Calculated properties

| Compound | System | Method | A(¹³C) principal value (smallest in magnitude) [MHz] | Intermediate-magnitude principal value of the ¹³C hyperfine tensor [MHz] | Largest-magnitude principal value of the ¹³C hyperfine tensor [MHz] | Core spin-polarisation contribution to the ¹³C Fermi contact term [MHz] |
|---|---|---|---|---|---|---|
| 4H-SiC | Rh atom occupying a Si lattice site, 4H polytype, charge 0, spin 1/2, on the hexagonal site of Si, about Cs symmetry, nucleus: C with 4 Si at 1.88 to 1.89 Å, 4.77 Å from the atom with the most spin, mean of 2 alike | hybrid DFT (HSE06) | 9.70 | 9.74 | 13.8 | -1.22 |